Calculated properties

| Compound | Space group | System | Functional | Remark | Cell spin magnetic moment [μ_B] | Highest spin magnetic moment among all atomic sites [μ_B] |
|---|---|---|---|---|---|---|
| rutile SnO2 | - | neutral V_Sn defect, cell size N_atoms = 24 | r²SCAN | - | 4 | 0.597 |
| orthorhombic TiBaO3 | No. 38 | vanadium atom occupying a titanium lattice site, sublattice concentration 1/6 | GGA-PBEsol | - | 0.999 | 0.722 |
| orthorhombic NiMnF4 | No. 65 | neutral Mn_Ni defect, cell size N_atoms = 24 | GGA-PBEsol | - | 9 | 4.038 |
| β-BeO | - | Li_Be defect, sublattice concentration 1/16 | GGA-PBEsol | doubtful: the moment doesn't fit the electron count, so bands are partly filled on this k-mesh | 0.593 | 0.099 |
| Sr2NiWO6 | I4/m | N substituting for O (6-fold site), 8.33% N | GGA-PBEsol | - | 3 | 1.293 |
| orthorhombic ZrO2 | No. 62 | Nb_Zr defect, sublattice concentration 1/8 | GGA-PBEsol | doubtful | 0.034 | 0.010 |
| tetragonal ordered PbS0.5Se0.5 | No. 129 | Sb_S defect, sublattice concentration 1/8 | optB88-vdW | doubtful | 0.254 | 0.044 |
| orthorhombic NaH2N | No. 70 | C_N defect, sublattice concentration 1/8 | GGA-PBE | - | 1 | 0.254 |